Calculated properties

According to DFT (LDA), a neutral N vacancy in ZrN (space group P63/mmc) (36-atom cell, Zr-rich) (remark: doubtful: it includes the strain energy of another functional's geometry) has a formation enthalpy of -0.20 eV.
At the DFT (PBE) level, neutral In on the Ga site (InGa) (site 2 of 2) in ordered In0.2Ga0.8P (space group Imm2) (pure-element reservoirs, 30-atom supercell) shows a formation enthalpy of 0.50 eV.
According to DFT (PBEsol), a neutral N interstitial in FeIr3 (space group Pm-3m) (32-atom cell, Fe-rich) (remark: doubtful) has a formation enthalpy of 2.48 eV.
At the DFT (PBEsol) level, a neutral Li-on-Cr antisite in LiCrTiO4 (space group Imma) (28-atom cell, from the pure elements) shows a formation enthalpy of 0.76 eV.
According to DFT (LDA), a neutral Sn vacancy (site 2 of 2) in Sn3GeO8 (space group Immm) (24-atom cell, from the pure elements) (remark: doubtful: it includes the strain energy of another functional's geometry) has a formation enthalpy of 12.74 eV.
At the DFT (PBE) level, neutral Sb on the P site (SbP) in ordered GaP0.5Sb0.5 (space group P-4m2) (pure-element reservoirs, 32-atom supercell) shows a formation enthalpy of 0.31 eV.
At the revPBE+D3(BJ) level, a neutral H interstitial in Al2AsSb (space group R3m) (28-atom cell, from the pure elements) (remark: doubtful: it includes the strain energy of another functional's geometry) shows a formation enthalpy of 0.83 eV.
According to PET-OMat-S (machine-learned potential), a neutral vacant Ga site (VGa) (site 1 of 3) in Al1 Ga3 In2 N6 (space group P3m1) (pure-element reservoirs, 36-atom supercell) has a formation enthalpy of 6.93 eV.